Computed values

At the r2SCAN level, Ti_Si at the Si core of the basal-plane 90° Shockley partial dislocation in SiC (silicon carbide) (space group #186) (4H polytype, Burgers vector 1/3⟨1-100⟩, line along ⟨11-20⟩, glide plane (0001), core structure: glide set, with the double-period reconstruction, one defect per 12.3 Å of line) (remark: this method missed its lab check in Si) shows a binding energy to the dislocation (positive if they attract, Fermi level 0.48 eV above the valence band) of 0.94 eV and a binding energy to the dislocation (positive if they attract, Fermi level 2.4 eV above the valence band) of 1.12 eV.

At the RPBE on PBEsol geometries level, interstitial boron atom at the 1/2⟨111⟩ edge dislocation in Mo (molybdenum) (space group #229) (Burgers vector b = 1/2⟨111⟩, ξ = ⟨112⟩, glide on (110), linear defect density of 1 per 7.7 Å) (remark: the same calculation in r2SCAN missed its lab check in other metals) shows a binding energy to the dislocation (positive if they attract) of 2.17 eV.

At the PBEsol level, substitutional P on the Ir site at the 1/2⟨110⟩ edge dislocation in Ir (iridium) (space group #225) (Burgers vector b = 1/2⟨110⟩, ξ = ⟨112⟩, glide on (111), linear defect density of 1 per 9.4 Å) (remark: the same calculation in r2SCAN missed its lab check in other metals) shows a binding energy to the dislocation (positive if they attract) of 2.83 eV.

According to HSE06 on r2SCAN geometries, interstitial La at the Frank partial of interstitial type in Si (space group Fd-3m) (Burgers vector 1/3⟨111⟩, line along ⟨110⟩, fault plane (111), core structure: 5/7 ring, with every atom fourfold, one defect per 15.4 Å of line) (remark: the same calculation in r2SCAN missed its lab check) has a binding energy to the dislocation (positive if they attract, Fermi level 0.19 eV above the valence band) of 3.64 eV and a binding energy to the dislocation (positive if they attract, Fermi level 0.8 eV above the valence band) of 3.59 eV.

According to r2SCAN on PBEsol geometries, substitutional Si (W site) at the 1/2⟨111⟩ dislocation of screw character in W (tungsten) (space group #229) (slip vector 1/2⟨111⟩, line sense along ⟨111⟩, one defect per 8.2 Å of dislocation length) (remark: this method missed its lab check) has a binding energy to the dislocation (positive if they attract) of 0.84 eV.

At the r2SCAN level, substitutional Sb on the Ge site at the 30° Shockley partial dislocation in Ge (germanium) (space group #227) (Burgers vector 1/6⟨112⟩, line along ⟨110⟩, glide plane (111), core structure: glide set, with its core atoms paired along the line, one defect per 16.1 Å of line) (remark: this method missed its lab check in Si) shows a binding energy to the dislocation (positive if they attract, Fermi level 0.09 eV above the valence band) of 0.19 eV and a binding energy to the dislocation (positive if they attract, Fermi level 0.23 eV above the valence band) of 0.19 eV.

According to r2SCAN, the Ga vacancy at the Ga core of the 90° Shockley partial in GaAs (space group F-43m) (Burgers vector 1/6⟨112⟩, line along ⟨110⟩, glide plane (111), core structure: glide set, with the double-period reconstruction, one defect per 16.0 Å of line) (remark: this method missed its lab check in Si; includes the potential of a charged line, which depends on the cell) has a binding energy to the dislocation (positive if they attract, Fermi level at mid-gap, charge +1 at the core and -2 in the bulk) of 1.83 eV, a binding energy to the dislocation (positive if they attract, charge +1) of 2.59 eV and a binding energy to the dislocation (positive if they attract, charge -1) of 1.59 eV.

At the r2SCAN level, interstitial Li at the threading screw (c-type) dislocation in GaN (space group P63mc) (Burgers vector [0001], line along [0001], lowest core structure found, one defect per 10.4 Å of line) (remark: this method missed its lab check in Si) shows a binding energy to the dislocation (positive if they attract, Fermi level 1.02 eV above the valence band) of 1.01 eV and a binding energy to the dislocation (positive if they attract, Fermi level 2.25 eV above the valence band) of 2.16 eV.

According to r2SCAN on PBEsol geometries, V_Ru at the ⟨a⟩-type edge dislocation on the prismatic plane in Ru (ruthenium) (space group #194) (dislocation with 1/3⟨11-20⟩ Burgers vector on the (11̄00) slip plane, line sense along [0001], supercell length 8.5 Å per defect along the line) (remark: this method missed its lab check in other metals) has a binding energy to the dislocation (positive if they attract) of 1.98 eV.

At the HSE06 on r2SCAN geometries level, In-site Si at the 90° P-core Shockley partial in InP (indium phosphide) (space group #216) (Burgers vector 1/6⟨112⟩, line along ⟨110⟩, glide plane (111), core structure: glide set, with the double-period reconstruction, one defect per 16.7 Å of line) (remark: the same calculation in r2SCAN missed its lab check in Si; includes the potential of a charged line, which depends on the cell) shows a binding energy to the dislocation (positive if they attract, charge +1) of 0.27 eV.

According to HSE06 on r2SCAN geometries, Mg on Al's site at the threading edge (a-type) dislocation in AlN (space group P63mc) (Burgers vector 1/3⟨11-20⟩, line along [0001], glide plane (1-100), core structure: 4 ring, one defect per 10.0 Å of line) (remark: the same calculation in r2SCAN missed its lab check in Si; the clean core has a lower form, which was corrected for) has a binding energy to the dislocation (positive if they attract, charge -1) of 1.57 eV and a binding energy to the dislocation (positive if they attract, charge 0) of 2.22 eV.

According to RPBE on PBEsol geometries, Ru solute substituting for Rh at the 60° dislocation with Burgers vector 1/2⟨110⟩ in Rh (rhodium) (space group #225) (Burgers vector b = 1/2⟨110⟩, ξ = ⟨110⟩, glide on (111), linear defect density of 1 per 8.0 Å) (remark: the same calculation in r2SCAN missed its lab check in other metals; only the best place tried, as it's hardly bound or is repelled) has a binding energy to the dislocation (positive if they attract) of 0.02 eV.

According to RPBE, substitutional Ag on the Ni site at the 1/2⟨110⟩ edge dislocation in Ni (nickel) (space group #225) (Burgers vector b = 1/2⟨110⟩, ξ = ⟨112⟩, glide on (111), linear defect density of 1 per 8.7 Å) (remark: the same calculation in r2SCAN missed its lab check) has a binding energy to the dislocation (positive if they attract) of 0.48 eV.

According to RPBE on PBEsol geometries, substitutional Mg on the Pd site at the 1/2⟨110⟩ edge dislocation in Pd (palladium) (space group #225) (Burgers vector b = 1/2⟨110⟩, ξ = ⟨112⟩, glide on (111), linear defect density of 1 per 9.5 Å) (remark: the same calculation in r2SCAN missed its lab check) has a binding energy to the dislocation (positive if they attract) of 0.08 eV.

At the r2SCAN on PBEsol geometries level, substitutional S on the Cu site at the 1/2⟨110⟩ edge dislocation in Cu (copper) (space group #225) (Burgers vector b = 1/2⟨110⟩, ξ = ⟨112⟩, glide on (111), linear defect density of 1 per 8.7 Å) (remark: this method missed its lab check) shows a binding energy to the dislocation (positive if they attract) of 0.27 eV.

According to r2SCAN, As dopant on the P sublattice at the Ga-core Lomer dislocation (pure edge) in GaP (gallium phosphide) (space group #216) (Burgers vector 1/2⟨110⟩, line along ⟨110⟩, glide plane (001), core structure: 5/7 ring, one defect per 15.4 Å of line) (remark: this method missed its lab check in Si; the crystal between the cell's cores is strongly sheared) has a binding energy to the dislocation (positive if they attract, Fermi level 0.34 eV above the valence band) of 0.40 eV and a binding energy to the dislocation (positive if they attract, Fermi level 1.14 eV above the valence band) of 0.40 eV.